Computed values

[rev-vdW-DF2] clean rutile SnO₂(110) slab, ordered monolayer of the alcohol C10H5F17O (R-OH → RO* + H*, R = 1H,1H,2H,2H-perfluorodecyl, H* on a surface anion), 1.86 molecules per nm², 2 per cell (remark: sensitive to the slab's thickness): number of gauche defects in the chains = 0 per cell, mean number of surface anchoring bonds = 1 per molecule, mean bond length between adsorbate O and surface Sn = 2.04 Å
[r2SCAN meta-GGA] unsaturated bond on a Ge atom bonded to three other Ge atoms, close to the interface of GeO₂ on Ge(001), 1.5 Å into the Ge from interface 2, total charge 0, reaction: Ge• + NH3 → Ge-NH2 + H (remark: one path at one site in one model; the bonds that change differ from those named; the released atom ends up bonded, not free; an end point may not be fully relaxed; may include a change elsewhere in the stack; not checked against measurements): ΔETS vs. DB⁰ + NH₃(g) = 1.26 eV, FS energy referenced to the separated reactants, neutral dangling bond and gas-phase NH₃ = 0.20 eV
[harmonic transition-state theory on r²SCAN+rVV10//rev-vdW-DF2] reaction Co(CH3C(O)CC(CH3)O)(acac)2* → Co(acac)2* + CH3C(O)CC(CH3)O* on Co/Si-terminated CoSi2(110), acac: acetylacetonate (remark: the same calculation in rev-vdW-DF2 missed its lab check on barriers; the surface itself rearranges; the barrier may be too low, as DFT didn't follow the whole path; the saddle is mainly another motion than the bond's breaking): log10 of the backward rate constant in site⁻¹ s⁻¹ at 300 °C and unit coverages = 7.5
[harmonic transition-state theory on rev-vdW-DF2] reaction H2* → 2 H* on Mo(110) precovered with 1.7 PhMe per nm², 1.75 nm² cell (remark: this method missed its lab check on clean surfaces' barriers; the search may have missed a lower arrangement of the layer): log10(kf/s⁻¹) at 200 °C = 13.0, log10(kf/s⁻¹) at 300 °C = 13.1, log10(kf/s⁻¹) at 400 °C = 13.1, log10 of the backward rate constant in site⁻¹ s⁻¹ at 300 °C and unit coverages = 4.0, decadic logarithm of the reactive sticking coefficient at 300 °C in the absence of blocking by the layer = 0.0
[RPBE] cubic Fe (iron) (Im-3m, No. 229), Cl interstitial defect, ferromagnetic, another low site, Cl next to 5 Fe, 1.47 Å from the nearest ideal Fe site (remark: not checked against measurements; the small cell strains the interstitial, raising its energy): energy relative to RPBE's most stable site (Cl next to 6 Fe), without zero-point energy = 0.15 eV
[ωB97M-V/C-PCM//B3LYP-D4] Si–Si scission by NH₂O⁻(aq) at Si(OH)₂-Si in a Si(100) cluster model (edge site, H-terminated Si10 cage), 3 further explicit waters, etchant at 1 mol/L, associative path (remark: this method missed its lab check; in ωB97M-V/SMD it lies below a neighboring minimum, so is no barrier from that side): Gibbs free energy of TS2 (Si–Si bond cleavage) relative to the separated reactants at 25 °C = -25.6 kJ mol⁻¹
[r2SCAN meta-GGA] a-InGaO (In:Ga = 2:1), O atom (bonded to 4 In; 2.90 Å from the defect) at interstitial H (charge +1; as a hydroxyl; nearest metals In at 2.5 Å, In at 2.7 Å, In at 2.7 Å, In at 2.8 Å and In at 2.9 Å) (remark: such values missed their lab check; a learned potential made the glass): ¹⁷O quadrupolar coupling constant C_Q = 1.89 MHz, quadrupolar asymmetry parameter ηQ = 0.53
[r2SCAN meta-GGA] NbAl3 (I4/mmm), interstitial Cl, another low site, Cl next to 3 Al and 2 Nb, 1.35 Å from the nearest ideal Al site (remark: rough, from a coarse k-mesh): V_rel = 26.5 Å3
[transition-state theory with Eckart tunneling on ωB97M-V//ωB97X-D3(BJ)] gas-phase reaction BI₂CH₃ + HI → BI₃ + CH₄ (remark: this method missed its lab check on rates): decadic logarithm of the reaction rate constant in cm³ per molecule per second at 100 °C in the high-pressure limit = -31.1, decadic logarithm of the reaction rate constant in cm³ per molecule per second at 200 °C in the high-pressure limit = -27.5, decadic logarithm of the reaction rate constant in cm³ per molecule per second at 300 °C in the high-pressure limit = -25.2, decadic logarithm of the reaction rate constant in cm³ per molecule per second at 400 °C in the high-pressure limit = -23.5
[PBEsol on r²SCAN+rVV10 geometries] a free-standing (101) film of 6 cation layers cut from anatase (I41/amd) TiO2, 2×1 cell, bare, doped with 2 Sc for Ti and 1 O vacancy per 39 Å² cell, dopants in the second cation layer (remark: not checked against measurements): solution energy (taking up bixbyite Sc2O3 and giving off rutile TiO2) = 0.921 eV per Sc, vacuum-level offset of the doped film minus that of the undoped film (dopant-side face relative to the opposite face) = -0.46 eV
[rev-vdW-DF2] solid Fe(C4H6O2)(CO)4 (C4H6O2 has SMILES C=CC(=O)OC), molecular crystal, space group P21/c, 4 formula units per primitive cell: ρ_calc = 1.746 g/cm^3, unit-cell length along the unique axis = 5.926 Å
[collision-limit rate theory on PW6B95-D3(BJ)//ωB97X-D3(BJ)] gas-phase ligand exchange Ni(CH2CHCH2)Cp + Ga(CH3)3 → Ni(CH3)Cp + Ga(CH2CHCH2)(CH3)2 (remark: not checked against measurements; no saddle was found, and the real rate may be far lower; part of the path wasn't followed, so the barrier may be higher; one step's saddle wasn't found in DFT; needs a change of spin, so may be far slower): upper limit on log10 of the high-pressure limiting rate coefficient in cm³ molecule⁻¹ s⁻¹ for the singlet channel at 100 °C = -21.9, upper limit on log10 of the high-pressure limiting rate coefficient in cm³ molecule⁻¹ s⁻¹ for the singlet channel at 200 °C = -18.7, upper limit on log10 of the high-pressure limiting rate coefficient in cm³ molecule⁻¹ s⁻¹ for the singlet channel at 300 °C = -16.7, upper limit on log10 of the high-pressure limiting rate coefficient in cm³ molecule⁻¹ s⁻¹ for the singlet channel at 400 °C = -15.2
[PBEsol ΔSCF on r²SCAN geometries] MIM structure with a monoclinic HfO₂(010) dielectric, TiN(001) electrodes and 7.5 × 10¹⁴ cm⁻² of excess O, Ti atom (bonded to 1 O at 1.81 Å and 5 N at 2.04 to 2.21 Å; 2.7 Å from the defect's centre; in the electrode's outer plane) at H on O's site (2.0 Å into the monoclinic HfO2(010) from the electrode's outer plane) in a stack (remark: atoms' shifts narrowly missed their lab check; one small model of the interface; includes a wider rearrangement of the stack; atoms move off their sites): ΔBE (Ti 2p, same atom, with defect minus without) = 0.03 eV, Ti 2p chemical shift due to initial-state effects, relative to the same atom in the defect-free system = 0.22 eV, core-hole screening contribution to the Ti 2p shift with respect to the same atom in the absence of the defect = -0.19 eV
[GGA-PBEsol] a 6-atom In cluster on bare Si(100), with buckled dimers (p(2×2)), lowest form found, unreacted with the surface (remark: the same calculation in r2SCAN+rVV10 missed its lab check; the flat form isn't level): energy gain per atom on clustering of isolated adatoms (positive if clustering is favorable) = 0.19 eV, dissociation energy for loss of one atom as an isolated adatom = 0.07 eV, E_bind per atom, free-atom reference (positive = stable) = 3.08 eV, binding energy relative to separate adsorbed clusters of 4 and 2 atoms (positive if bound) = 0.55 eV, binding energy relative to separate adsorbed clusters of 3 and 3 atoms (positive if bound) = -0.08 eV
[HISS] O dangling bond (backed by one Si) with added H near the interface of amorphous SiO2 on monolayer MoS2, 1.1 Å into the amorphous SiO2 from interface 1 (remark: one site in one model; a lower structure may be missing; the same calculation in HSE06 missed its lab check): passivation reaction energy (negative if exothermic) exchanging atoms with H₂ molecules at a Fermi level at mid-gap of monolayer MoS₂ = -2.36 eV
[r²SCAN with HSE06 band edges] ferroelectric lithium niobate (R3c, No. 161), Pt on the Nb site, in the growth that favours it most, with chemical potentials relative to the elements of -0.03 eV for Pt and -7.72 eV for Nb (remark: an unsure finite-size correction; not checked against measurements): formation energy at the VBM for charge state +5 = -2.68 eV